Calculated properties

rVV10 gives trigonal ZrTaSeTe3 in P3m1, trigonal (-0.5% biaxial strain in the (0001) plane) a density of states within about 0.2 eV of the Fermi level of 0.543 states/eV per atom, an energy relative to the unstrained cell of 0.478 meV/atom and a mean in-plane stress, positive in tension of -0.488 GPa. GGA-PBEsol gives tetragonal ScNb2Si in P4/mmm, tetragonal a density of states within about 0.2 eV of the Fermi level of 0.815 states/eV per atom, a Drude plasma energy (mean over directions) of 4.671 eV, a Drude plasma energy (in the basal plane) of 5.129 eV, a Drude plasma energy (along c) of 3.586 eV, a resistivity times mean free path, ρλ (mean over directions) of 10.10 10⁻¹⁶ Ω m² and a resistivity times mean free path, ρλ (in the basal plane) of 8.452 10⁻¹⁶ Ω m². r²SCAN gives tetragonal TiRh2Zn in P4/mmm, tetragonal a density of states within about 0.2 eV of the Fermi level of 0.269 states/eV per atom, a mean Fermi velocity of 2.793 10⁵ m/s, a Drude plasma energy (mean over directions) of 2.421 eV, a Drude plasma energy (in the basal plane) of 2.845 eV, a resistivity times mean free path, ρλ (mean over directions) of 36.04 10⁻¹⁶ Ω m² and a resistivity times mean free path, ρλ (in the basal plane) of 27.08 10⁻¹⁶ Ω m². PBEsol+D3(BJ) gives trigonal LaMgZn2Al2 in P-3m1, trigonal a density of states within about 0.2 eV of the Fermi level of 0.440 states/eV per atom. LDA (VWN) gives tetragonal MnFeAl2 in P4/mmm, tetragonal a density of states within about 0.2 eV of the Fermi level of 0.864 states/eV per atom, a mean Fermi velocity of 2.636 10⁵ m/s, a spin polarisation near the Fermi level of -46.78 % and a largest spin moment on one atom of 2.107 μB. rSCAN predicts that Heusler Rh2CuSn has a density of states within about 0.2 eV of the Fermi level of 0.382 states/eV per atom and a mean Fermi velocity of 5.390 10⁵ m/s. AM05 predicts that orthorhombic Ru2C in Pnnm, orthorhombic has a density of states within about 0.2 eV of the Fermi level of 1.033 states/eV per atom. GGA-PBEsol gives monoclinic WAs2 in C2/m, monoclinic (+1% biaxial strain in the (001) plane) a density of states within about 0.2 eV of the Fermi level of 0.406 states/eV per atom, an energy relative to the unstrained cell of 3.191 meV/atom and a mean in-plane stress, positive in tension of 2.899 GPa. GGA-PBEsol gives orthorhombic TaNb2Ge6 in C222, orthorhombic a density of states within about 0.2 eV of the Fermi level of 0.395 states/eV per atom, a shear modulus (Hill average) of 117.8 GPa, a Young's modulus (Hill average) of 284.3 GPa, a Poisson's ratio (Hill average) of 0.207, a longitudinal speed of sound in a polycrystal of 5.839 km/s and a transverse speed of sound in a polycrystal of 3.551 km/s. r2SCAN+SOC gives tetragonal EuTi2Ir2 in I4/mmm, tetragonal (on the lattice of CaTi2Ir2) a density of states within about 0.2 eV of the Fermi level of 1.131 states/eV per atom, a largest spin moment on one atom of 6.420 μB and a largest orbital moment on one atom, in size of 0.445 μB. WC predicts that Si3Ge in Fm-3m (on the lattice of Ga3Ge) (remark: doubtful: the k-mesh, or the interpolation on it, may be too coarse) has a density of states within about 0.2 eV of the Fermi level of 0.474 states/eV per atom and a mean Fermi velocity of 13.30 10⁵ m/s. HSE gives BaMg6In2 in P4/mmm a density of states within about 0.2 eV of the Fermi level of 0.347 states/eV per atom. r²SCAN predicts that Mo2AsP in Imm2 (on the lattice of Ta2AsP) has a density of states within about 0.2 eV of the Fermi level of 0.682 states/eV per atom, a mean Fermi velocity of 3.456 10⁵ m/s, a Drude plasma energy (mean over directions) of 3.937 eV and a resistivity times mean free path, ρλ (mean over directions) of 13.04 10⁻¹⁶ Ω m². r2SCAN-L gives Lu2WMo in P4mm a density of states within about 0.2 eV of the Fermi level of 0.775 states/eV per atom and a mean Fermi velocity of 3.688 10⁵ m/s. SCAN+rVV10 gives hexagonal CuSe2 in P63/mmc, hexagonal a density of states within about 0.2 eV of the Fermi level of 0.502 states/eV per atom. mBEEF predicts that hexagonal Ir2B3 in P63/mmc, hexagonal has a density of states within about 0.2 eV of the Fermi level of 0.211 states/eV per atom. HISS predicts that inverse Heusler Fe2CoSi (+1.5% biaxial strain in the (001) plane, other dimensions held) (remark: doubtful: the run may have ended in a false, metastable or unconverged electronic or spin state) has a density of states within about 0.2 eV of the Fermi level of 0.494 states/eV per atom, a spin polarisation near the Fermi level of -55.41 %, a largest spin moment on one atom of 3.159 μB, an energy relative to the unstrained cell of 4.935 meV/atom and a mean in-plane stress, positive in tension of 3.148 GPa. r2SCAN+SOC gives tetragonal Hf5Cd in P4/mmm, tetragonal (+2% uniaxial strain along [100]) a density of states within about 0.2 eV of the Fermi level of 1.124 states/eV per atom, an energy relative to the unstrained cell of 2.902 meV/atom and a uniaxial stress, positive in tension of 2.096 GPa. r²SCAN predicts that tetragonal AlTaGe in P4/nmm, tetragonal has a density of states within about 0.2 eV of the Fermi level of 0.379 states/eV per atom, a Drude plasma energy (mean over directions) of 4.712 eV, a Drude plasma energy (in the basal plane) of 5.304 eV, a Drude plasma energy (along c) of 3.217 eV, a resistivity times mean free path, ρλ (mean over directions) of 14.04 10⁻¹⁶ Ω m² and a resistivity times mean free path, ρλ (in the basal plane) of 11.18 10⁻¹⁶ Ω m². DFT-LDA gives hexagonal TiS2 in P63mc, hexagonal a density of states within about 0.2 eV of the Fermi level of 0.265 states/eV per atom. r2SCAN+SOC gives monoclinic Nb2Ta in C2/m, monoclinic (+0.5% uniaxial strain along [100]) a density of states within about 0.2 eV of the Fermi level of 1.391 states/eV per atom, a mean Fermi velocity of 4.668 10⁵ m/s, an energy relative to the unstrained cell of 0.213 meV/atom and a uniaxial stress, positive in tension of 0.700 GPa. HSE predicts that rhombohedral ordered InP0.75As0.25 in R-3m, rhombohedral has a density of states within about 0.2 eV of the Fermi level of 0.344 states/eV per atom, a shear modulus (Hill average) of 39.86 GPa, a Young's modulus (Hill average) of 103.0 GPa, an elastic constant C11 of 133.8 GPa, an elastic constant C12 of 59.25 GPa and an elastic constant C13 of 56.85 GPa. GGA-PBEsol gives hexagonal LiBeAs in P63/mmc, hexagonal a density of states within about 0.2 eV of the Fermi level of 0.115 states/eV per atom. GGA-PBEsol predicts that C54 TiGe2 in Fddd (-1% uniaxial strain along [001]) has a density of states within about 0.2 eV of the Fermi level of 0.348 states/eV per atom, an energy relative to the unstrained cell of 1.294 meV/atom and a uniaxial stress, positive in tension of -2.954 GPa. TASK gives trigonal RbLiZnF6 in P312, trigonal (on the lattice of RbLiHgF6) (remark: doubtful: a missing or small moment may come from starting with too little spin, or none) a density of states within about 0.2 eV of the Fermi level of 1.313 states/eV per atom. r²SCAN gives Sc2Rh4Cu2B in I4/mmm a density of states within about 0.2 eV of the Fermi level of 0.252 states/eV per atom. HSE gives trigonal Cr6O in P-31m, trigonal a density of states within about 0.2 eV of the Fermi level of 0.374 states/eV per atom. DFT-LDA gives monoclinic RuGe2 in C2/m, monoclinic (-1% uniaxial strain along [100]) a density of states within about 0.2 eV of the Fermi level of 0.266 states/eV per atom, an energy relative to the unstrained cell of 1.722 meV/atom and a uniaxial stress, positive in tension of -3.125 GPa. r²SCAN gives A15 Mo3Si (on the lattice of Mo3Al) (remark: doubtful) a density of states within about 0.2 eV of the Fermi level of 0.429 states/eV per atom. HSE gives cubic AuBiIn in F-43m, cubic a density of states within about 0.2 eV of the Fermi level of 0.537 states/eV per atom and a mean Fermi velocity of 8.769 10⁵ m/s. r²SCAN gives Ag2In in Cmcm a density of states within about 0.2 eV of the Fermi level of 0.263 states/eV per atom. vdW-DF3-opt2 gives orthorhombic Sr3In4 in Immm, orthorhombic (remark: doubtful: it relaxed to a cell whose proportions differ from the given one's by over 8%) a density of states within about 0.2 eV of the Fermi level of 0.481 states/eV per atom.